Simulation summary

Calculations on Ag on Hf's site in monoclinic HfO2 (P21/c) (in its lowest form at each charge) with HSE06 (remark: not checked against measurements) yield a relaxation volume (charge -3, Fermi level at the valence band top) of 12.6 Å³, a relaxation volume (charge -3, Fermi level at the conduction band bottom) of 12.4 Å³, a slope of the formation energy with tensile biaxial strain in the (001) plane (charge -3, Fermi level at the valence band top) of -330 meV/% and a slope of the formation energy with tensile strain under uniaxial stress along [100] (charge -3, Fermi level at the valence band top) of -178 meV/%.

With r²SCAN ΔSCF on r²SCAN+rVV10 geometries, we obtain for a C atom (bonded to 2 H, C and S) of intact adsorbed BuSH on clean Ir(111) (coverage 0.98 per nm²) (remark: not checked against measurements) a core-level C 1s binding-energy shift (relative to C bonded to 2 H, C and S in gaseous BuSH, after adding the adsorbate-free surface's work function) of -0.92 eV, an initial-state part of the C 1s shift (relative to C bonded to 2 H, C and S in gaseous BuSH, after adding the adsorbate-free surface's work function) of 1.59 eV and a final-state (screening) part of the C 1s shift (relative to C bonded to 2 H, C and S in gaseous BuSH, after adding the adsorbate-free surface's work function) of -2.51 eV.

With ωB97M-V//ωB97X-D3(BJ), we obtain for gas-phase elimination of atomic hydrogen from SnHBr3⁺ yielding SnBr3⁺ (remark: not checked against measurements) a dissociation energy at 0 K of 0.97 eV.

With scalar-relativistic LDA, we obtain for a free pair of neutral potassium and iridium atoms (lowest electronic state found, relative to the separate atoms) (remark: not checked against measurements; lacks spin-orbit coupling, which matters here) an interaction energy (1 Å apart) of 135.5 eV, an interaction energy (1.1 Å apart) of 83.59 eV, an interaction energy (1.2 Å apart) of 51.52 eV, an interaction energy (1.3 Å apart) of 31.16 eV, an interaction energy (1.4 Å apart) of 18.14 eV and an interaction energy (1.5 Å apart) of 9.894 eV.

Calculations on HF-mediated Si–Ge bond scission in the SiGe model cluster SiF3-GeH3 in water (3 further explicit waters, etchant at 1 mol/L, associative path) with ωB97M-V/C-PCM//B3LYP-D4 (remark: this method missed its lab check) yield a Gibbs energy of the reactant complex relative to the separated reactants (25 °C) of 31.9 kJ/mol, a Gibbs energy of the first transition state relative to the separated reactants (Si-F forms and 2 H transfers, 25 °C) of 46.5 kJ/mol, a Gibbs energy of the first intermediate relative to the separated reactants (adduct, 25 °C) of 20.9 kJ/mol, a Gibbs energy of the second transition state relative to the separated reactants (Si-Ge breaks, 25 °C) of 95.6 kJ/mol, a Gibbs energy of the second intermediate relative to the separated reactants (with the bond broken and a new group on the center, 25 °C) of 74.1 kJ/mol and a Gibbs energy of the third transition state relative to the separated reactants (Si-O forms and 2 H transfers, 25 °C) of 84.4 kJ/mol.

With PBEsol, we obtain for the band of the symmetric Si-Cl stretch of Cl bonded to Si (mixed with the symmetric Ge-Si stretch of Si bonded to two Cl and two Ge; one mode per cell) at the reacting site after the step SiCl2(g) → SiCl2* (at the two atoms of one dimer (bare Ge and bare Ge)) on Si(001)-2×1 with adsorbed H on all spectator sites (2.4 nm² cell) (remark: not checked against measurements; the product may have lower forms; rough, from few k-points) an infrared intensity (per cell, summed over both in-plane directions) of 0.0 km/mol.

Calculations on randomly located aluminum vacancy defects (V_Al) in AlRu (Pm-3m, #221) (2.8 per 100 lattice sites, or 6% of the Al sites) with r²SCAN on PBEsol geometries (remark: run without spin, though such a defect may be magnetic) yield a rough share of the projected density of states at the Fermi level (on Ru) of 100 % and a rough share of the projected density of states at the Fermi level (on Al) of 0.0 %.

With rev-vdW-DF2, we obtain for the surface step CH3C(C)C(C)CHCHCC* + O* → CH2C(C)C(C)CHCHCC* + OH* on the (0001) face of ruthenium a C-H distance in the transition state (breaking bond) of 1.52 Å, a H-O distance in the transition state (forming bond) of 1.14 Å, a magnitude of the transition state's imaginary frequency (rigid slab) of 920 cm-1, a net Bader charge on the adsorbate in the transition state of -2.17 e and a zero-point correction to the forward barrier of -0.12 eV.

Calculations on Re on Al's site at the coherent twin boundary on (111) in Al (Fm-3m) with PBEsol on rescaled r²SCAN geometries (VASP) (remark: not checked against measurements; the reference site may not be converged) yield a segregation energy (on the site nearest the fault plane, negative if bound) of -0.024 eV.

With ωB97M-V//ωB97X-D3(BJ), we obtain for the gas-phase dissociation Si(tBu)F2⁻ → Si(tBu)F + F⁻ (remark: not checked against measurements) a dissociation energy at 0 K of 3.59 eV.

Calculations on an O atom (bonded to 4 Zn; 3.70 Å from the defect) at an O vacancy (charge +2; the missing O was bonded to 1 In and 3 Zn; nearest metals Zn at 1.7 Å, In at 2.0 Å, Zn at 2.6 Å, Zn at 3.1 Å and Zn at 3.2 Å) in indium zinc oxide (amorphous, 1 In per 3 Zn) with r2SCAN (remark: such values missed their lab check; a learned potential made the glass) yield a quadrupole coupling C_Q of ¹⁷O of 2.90 MHz and a field-gradient asymmetry η of 0.68.

With HISS, we obtain for N on C's site with added H near the interface of SiO2 on 4H-SiC(11-20) (2.4 Å into the 4H-SiC from interface 1) (remark: one site in one model; the passivant doesn't stay bonded at the defect; not checked against measurements) a passivation reaction energy (negative if exothermic) exchanging atoms with H2 molecules (Fermi level at mid-gap of 4H-SiC) of -0.79 eV.

Calculations on H2S adsorbed on a free monolayer of MoSe2 (coverage 0.66 per nm², intact) with RPBE-D3//r²SCAN+rVV10 (remark: not checked against measurements) yield an adsorption energy (negative if bound) of -0.19 eV.

Calculations on monoclinic (P21/c) Hf0.5Zr0.5O2 with La on 6.25% and Si on 3.12% of cation sites and compensating vacancies on 1.56% of O sites (stress-free, one quasi-random Zr15Hf14La2SiO63 cell) with LDA (remark: not checked against measurements) yield an energy relative to the polar Pca21 phase of -19.5 meV per formula unit.

With r²SCAN molecular dynamics, we obtain for one impact of a neutral 42 eV Ar atom on (0001) face of graphite (incident along the normal, on a line that passes 0.70 Å from C at the top and 0.72 Å from C at the top, slab at 0 K, depths below the host's highest atom, negative above it) (remark: one trajectory, not a mean) a kinetic energy of the projectile (at 0.9 fs) of 42.02 eV, a kinetic energy of the projectile (at 5.5 fs) of 41.67 eV, a kinetic energy of the projectile (at 10.1 fs) of 38.88 eV, a kinetic energy of the projectile (at 15.1 fs) of 27.60 eV, a kinetic energy of the projectile (at 18.7 fs) of 16.09 eV and a kinetic energy of the projectile (at 23.3 fs) of 6.51 eV.

Calculations on single Rh atom on S-deficient freestanding monolayer 1H-WS2, two neighbouring S atoms removed from the top surface (at the transition state for passing through) with r²SCAN+rVV10 yield a deformation energy of the sheet of 5.07 eV.

Calculations on IrMg3 (P6_3cm, #185) (r2SCAN structure) with HSE06 + Boltzmann transport with a constant relaxation time (remark: the same calculation in r2SCAN missed its lab check on Hall coefficients for a constant mean free path; the mean Hall coefficient's sign depends on the scattering that is assumed) yield an ordinary weak-field Hall coefficient at 295 K (negative if electron-like) (field along a) of 0.186 ×10⁻¹⁰ m³/C, an ordinary weak-field Hall coefficient at 295 K (negative if electron-like) (field along c) of 3.38 ×10⁻¹⁰ m³/C and an ordinary weak-field Hall coefficient at 295 K (negative if electron-like) (averaged over directions) of 1.25 ×10⁻¹⁰ m³/C.

With HSE06 on r²SCAN geometries, we obtain for an O atom (bonded to 1 In and 2 Ga at 1.85 to 2.14 Å) in In-Ga-Zn oxide (amorphous, 1:2:1 metal atomic ratio) (defect-free, quenched sample 2) (remark: such values missed their lab check; a learned potential made the glass) a quadrupole coupling C_Q of ¹⁷O of 5.56 MHz.

With ωB97M-V//ωB97X-D3(BJ), we obtain for the gas-phase dissociation CoMe(CO)2⁻ → Co(CO)2 + CH3⁻ (remark: not checked against measurements; the double hybrid and the other functionals disagree; unsure, as CCSD(T) disagrees; spin-contaminated) a dissociation energy at 0 K of 3.00 eV.

With r2SCAN, we obtain for an O atom (bonded to 4 Ga; 2.48 Å from the defect) at an O vacancy holding one H (charge -1; as H on metal; the missing O was bonded to 3 Ga; nearest metals Ga at 1.7 Å, Ga at 1.9 Å, Ga at 2.2 Å, Ga at 2.7 Å and Ga at 3.2 Å) in amorphous Ga2O3 (remark: not checked against measurements; a learned potential made the glass; metals trap two of the electrons, and in HSE06 such forms are almost never as stable as charge +1; without the cell's charged background, about 0.2 eV higher per unit of positive charge; with the core hole its sign may differ) an initial-state O 1s binding-energy shift (relative to its element's mean in the defect-free film) of -0.29 eV and an initial-state O 1s binding-energy shift (relative to the same atom without the defect) of -0.14 eV.

With r2SCAN, we obtain for an O atom (of a hydroxyl; neighbours Ga at 1.91 Å (which has 4 O), Zn at 2.01 Å (4 O), In at 2.41 Å (6 O); H at 0.996 Å; 1.0 Å from the defect) at interstitial H (charge +1; as a hydroxyl; nearest metals Zn at 2.4 Å, Ga at 2.5 Å, Ga at 2.5 Å, In at 2.6 Å and In at 3.0 Å) in low-density amorphous InGaZnO4 (5.53 g/cm³) (remark: not checked against measurements; a learned potential made the glass; without the cell's charged background, about 0.2 eV higher per unit of positive charge; with the core hole its sign may differ) an initial-state O 1s binding-energy shift (relative to its element's mean in the defect-free film) of 1.19 eV and an initial-state O 1s binding-energy shift (relative to the same atom without the defect) of 1.17 eV.

Calculations on an In atom (bonded to 6 O; 3.26 Å from the defect) at interstitial H (charge -1; as H on metal; nearest metals Ga at 1.7 Å, Ga at 1.8 Å, Ga at 2.3 Å, Ga at 2.8 Å and In at 3.3 Å) in indium gallium oxide (amorphous, 1 In per 5 Ga) with LAK on r²SCAN geometries (remark: such values missed their lab check, which had only other elements; a learned potential made the glass; usually not the lowest form at this charge) yield a quadrupole coupling C_Q of ¹¹⁵In of -243 MHz.

Calculations on an H atom (of a hydroxyl; nearest O at 0.974 and 2.41 Å; its O has In at 2.29 Å (which has 6 O), In at 2.34 Å (6 O), In at 2.43 Å (6 O)) at interstitial H (charge +1; as a hydroxyl; nearest metals In at 2.6 Å, In at 2.7 Å, In at 2.7 Å, Ga at 2.9 Å and In at 3.0 Å) in In-Ga-Zn oxide (amorphous, 10:1:1 metal atomic ratio) with r2SCAN (remark: such values missed their lab check, which had only other elements; a learned potential made the glass) yield a quadrupole coupling C_Q of ²H of 0.274 MHz and a field-gradient asymmetry η of 0.05.

Calculations on one Au atom on free-standing monolayer 1H-MoS2 with one S vacancy in the upper face, at 6% biaxial tension (at the transition state for passing through) with r²SCAN+rVV10 (remark: the highest hop lies on one face, not in the crossing) yield a deformation energy of the sheet of 0.09 eV.

Calculations on an O atom (neighbours Ga at 1.88 Å (which has 5 O), In at 2.15 Å (5 O), In at 2.16 Å (5 O), In at 2.33 Å (7 O)) in indium gallium oxide (amorphous, 1 In per 1 Ga) (defect-free, quenched sample 1) with HSE06 ΔSCF on r²SCAN geometries (remark: not checked against measurements; a learned potential made the glass) yield a core-level O 1s binding-energy shift (relative to its element's mean in the defect-free film) of -0.11 eV.

Calculations on the reaction O-H* + ZrCp(NMe2)3 → O-Zr(C5H5)(NMe2)2* + HNMe2 (first ligand exchange) on silanol-terminated SiO2(101) in the α-cristobalite structure, α_OH = 4.9 OH/nm² (single silanols only) (1.63 nm² cell) with rev-vdW-DF2//r²SCAN+rVV10 (remark: r2SCAN+rVV10 missed its lab check on barriers; a barrierless path may exist; a higher saddle may lie on the way; the saddle covers only a later part of the step) yield an activation barrier (from the start of the path) of 0.28 eV, a transition-state energy (relative to the separated reactants) of -0.97 eV, a reverse barrier (from the adsorbed products) of 0.24 eV and an overall barrier (largest rise from any state to a later one, desorption included) of 0.28 eV.

With ωB97M-V/C-PCM//B3LYP-D4 with no outer waters and a literature proton hydration energy, we obtain for the aqueous equilibrium [CdF2(H2O)4] ⇌ [CdF2(OH)(H2O)]⁻ + 2 H2O + H⁺ (remark: the same calculation in ωB97M-V/SMD missed its lab check) a pKa at 25 °C of 10.8.

With optB88-vdW//rev-vdW-DF2, we obtain for the reaction RhCp(CO)2(g) + 3/2 SiH2Cl2(g) → RhSi(s) + CpH(g) + 1/2 SiCl2(g) + 2 CO(g) + 2 HCl(g) (remark: this method missed its lab check, putting depositions too far uphill) an electronic reaction energy of 1.98 eV, a reaction free energy with each gas at 1 bar (200 °C) of -0.06 eV, a reaction free energy with each gas at 1 bar (300 °C) of -0.45 eV and a reaction free energy with each gas at 1 bar (400 °C) of -0.85 eV.

Calculations on GaN (P63mc) with S on 2.78% of the N sites (1.2×10²¹ cm⁻³) (periodic array of neutral dopants, at the undoped r2SCAN lattice, no spin-orbit coupling) with r2SCAN (remark: not checked against measurements) yield a Fermi level above the conduction band edge of 1.316 eV.

With r²SCAN+rVV10, we obtain for a zero-bias junction of FE Hf0.5Zr0.5O2(001) (Pca2_1) with Ti-terminated TiN(111) on both sides (8 cation planes thick, ordered alloy, rock-salt TiN strained to fit the film, abrupt single-domain model, polarization counted from cubic fluorite, with 1 O removed for each outermost cation at its top interface, polarized away from the top interface, planes counted from the interface that the polarization points away from) (remark: not checked against measurements; the film became distorted at an interface) a density of states at the Fermi level in cation plane 1 of 0.48 per eV per cation, a density of states at the Fermi level in cation plane 2 of 0.027 per eV per cation, a density of states at the Fermi level in cation plane 3 of 0.0031 per eV per cation, a density of states at the Fermi level in cation plane 4 of 0.00033 per eV per cation, a density of states at the Fermi level in cation plane 5 of 0.00087 per eV per cation and a density of states at the Fermi level in cation plane 6 of 0.013 per eV per cation.

Calculations on Al(hfac)Cl2 adsorbed on Al-terminated θ-CuAl2(001) (hfac: hexafluoroacetylacetonate) with rev-vdW-DF2 yield a shortest bond from adsorbate Cl to surface Al of 2.65 Å, a shortest bond from adsorbate O to surface Al of 1.96 Å, a shortest bond from adsorbate C to surface Al of 2.21 Å, a longest Al-Cl bond length within the adsorbate of 2.17 Å, a longest Al-O bond length within the adsorbate of 1.85 Å and a longest O-C bond length within the adsorbate of 1.48 Å.

With LAK ΔSCF on r²SCAN geometries, we obtain for an In atom (neighbours O at 2.06, 2.14 and 2.17 Å; H at 1.78 and 2.20 Å; nearest metal In at 3.35 Å; 1.78 Å from the defect) at an O vacancy holding two H (charge 0; as two H on metals; the missing O was bonded to 4 In; nearest metals In at 2.0 Å, In at 2.1 Å, In at 2.9 Å, In at 3.2 Å and In at 3.6 Å) in amorphous In2O3 (remark: not checked against measurements; a learned potential made the glass; the structure isn't a minimum in HSE06) a core-level In 3d binding-energy shift (relative to its element's mean in the defect-free film) of 0.33 eV.